Task: estimate the r2SCAN+SOC result for a neutral Te vacancy (site 2 of 2) in Y6Si2SbTe3 (space group P-1) (36-atom cell).
Answer: DOS within ~0.4 eV of E$_F$ 0.309 states/eV per atom

Task: estimate the r2SCAN result for a substitutional Ir impurity at the Mo site in 2H-MoTe$_2$ (space group P6$_3$/mmc) (1-in-8 replacement).
Answer: calculated highest occupied to lowest unoccupied eigenvalue gap 0.000 eV

Task: estimate the HSE06 result for a substitutional Sc impurity at the Mg site in tetragonal NaMgSb (space group P4/nmm) (1-in-8 replacement) (remark: doubtful: a hybrid seldom loses a moment, so this one has probably kept a false state from its start).
Answer: calculated widest gap in the density of states around E$_F$ 1.486 eV, calculated highest occupied to lowest unoccupied eigenvalue gap 0.000 eV, cell spin magnetic moment 0.003 μB and largest atomic spin magnetic moment 0.001 μB

Task: estimate the r2SCAN result for a (010)-oriented surface of monoclinic Si (space group P2$_1$/m) (hydrogen-terminated film, 3.8 Å thick).
Answer: CBM depth below vacuum 2.5 eV

Q: What does HSE06 give for hexagonal Nb$_2$CuAl$_3$ (space group P6$_3$/mmc)?
A: The calculated E$_g$ is 0.0 eV.

Q: What does PBEsol give for the (111) surface of WIr3 (space group Pm-3m) (6.7 Å film)?
A: The electron work function is 5.4 eV.

Q: What does HISS give for a substitutional Rh impurity at the Si site in L21 Co$_2$FeSi (1-in-8 replacement)?
A: The spin polarization near the Fermi level is 35.68 % and the largest atomic spin magnetic moment is 3.385 μB.

Q: What does HSE12s give for a (110)-oriented surface of monoclinic BaZrWN$_4$ (space group P2$_1$/m) (t$_{film}$ = 8.0 Å) (remark: doubtful: the cells may differ in a second way, such as a distortion that only some of them made, so their differences needn't come from the stated change)?
A: The VBM depth below vacuum is 4.3 eV.